rhombohedral AlCOY [No. 166], (11-20)-oriented surface, 3.4 Å thin film
functional: N12
conduction band minimum below the vacuum level: 1.88 eV

B20 AlPt [No. 198], (001)-oriented surface, 7.3 Å thin film
functional: SevenNet-0 (machine-learned potential)
surface energy σ: 1.07 J/m2

hexagonal C<sub>9</sub>Ca<sub>9</sub>SeTe<sub>2</sub> [No. 189]
functional: PBEsol
E<sub>form</sub>: -0.51 eV per atom

L12 Fe<sub>3</sub>Pt, Ru<sub>Fe</sub> center, 1-in-24 replacement
functional: HISS
remark: doubtful: the cell isn't fully relaxed
electronic density of states near the Fermi level (within about 0.4 eV): 0.350 states/eV per atom
spin polarisation near the Fermi level: -47.76 %
M<sub>tot</sub> per cell: 78.08 μ_B
maximum local spin moment: 3.529 μ_B

Ca2MgPAs [Cmc21]
functional: HSE06
E<sub>form</sub>: -1.19 eV per atom

tetragonal BaBi<sub>2</sub>In<sub>4</sub> [No. 136], (100)-oriented surface, 9.1 Å thin film
functional: r2SCAN
average nearest-neighbour interatomic distance: 3.167 Å
film thickness (nucleus to nucleus): 8.818 Å
separation of the closest pair of atoms: 2.922 Å

trigonal Hf<sub>2</sub>S<sub>3</sub>Se [No. 156], Cl<sub>S</sub> center (site 1 of 3), 1-in-12 replacement
functional: MGGAC
remark: doubtful
calculated largest gap near E<sub>F</sub>: 0.990 eV

Mn3Fe5 [Pmm2]
functional: PBEsol
remark: doubtful
calculated band gap: 0.00 eV

cubic nickel orthogermanate [No. 227], In<sub>Ni</sub> center, 1-in-8 replacement
functional: r²SCAN+rVV10
remark: doubtful: it includes the strain energy of another functional's geometry
substitution energy: 0.82 eV

tetragonal Ba<sub>2</sub>CuO<sub>6</sub>Te [No. 139], Se<sub>Te</sub> center, 1-in-4 replacement
functional: HSE06
substitution energy: 2.58 eV

SSb<sub>2</sub>Te<sub>2</sub>, Bi<sub>Te</sub> center (site 1 of 4) in a sheet, 1-in-8 replacement
functional: HLE16
remark: doubtful
WF: 6.19 eV

MgLaZn [P31m]
functional: r2SCAN
lattice parameter along the a axis: 7.459 Å
unit-cell parameter c: 4.715 Å

trigonal Fr<sub>3</sub>SeTe [No. 143], neutral Se<sub>Te</sub> center (site 1 of 2), 30-atom supercell, referenced to the pure elements
functional: r2SCAN
formation energy E<sub>f</sub>: 0.01 eV

orthorhombic C<sub>4</sub>OTi<sub>5</sub> [No. 71]
functional: MS-PBEl
calculated band gap: 0.00 eV

orthorhombic NTiZr<sub>2</sub> [No. 71], (100)-oriented surface, 9.9 Å thin film
functional: MACE-MPA-0 (machine-learned potential)
surface energy σ: 1.95 J/m2

cubic Ni<sub>2</sub>O<sub>7</sub>Y<sub>2</sub> [No. 227], neutral V<sub>O</sub> center (next to 4 Y), 44-atom supercell
functional: PBEsol
remark: doubtful: the moment doesn't fit the electron count, so bands are partly filled on this k-mesh
calculated largest gap near E<sub>F</sub>: 0.344 eV
calculated highest occupied to lowest unoccupied eigenvalue gap: 0.000 eV